SCAN predicts that cubic Laves phase SmRh2 has a cell parameter a of 7.516 angstrom. In experiments on SmRh2 (Fd-3m), a = 7.539 Å (MgCu2 type).